| compound | system | functional | HSE06 refractive index at 230 nm | double refraction at 230 nm calculated from HSE06 hybrid-functional bands |
|---|---|---|---|---|
| kesterite SnMgCu₂Se₄ | wavelength: 230 | HSE06 | 2.61 | 0.118 |